Computed values

At the r2SCAN on HSE06 geometries level, a pair made of the C self-interstitial and Sc on the Si site in 4H-carborundum (space group P6<sub>3</sub>mc) (4H polytype, charge -2, spin 1/2, on the quasi-cubic site of Si, about Cs symmetry) shows a total net spin on carbon atoms of 0.71 electrons, a total net spin on scandium atoms of 0.12 electrons and a total net spin on silicon atoms of 0.17 electrons.
At the DFT-HSE06 level, C on O's site next to Si on Hf's site in HfO2 (space group Pca21) (charge -1, spin 1/2, on the O site with 4 Hf at a mean 2.18 Å, about C1 symmetry) (remark: this charge is never the stable one; the electron may be partly the host's own) shows a total net spin on carbon atoms of 0.71 electrons, a total net spin on hafnium atoms of 0.11 electrons, a total net spin on oxygen atoms of 0.18 electrons and a total net spin on silicon atoms of 0.00 electrons.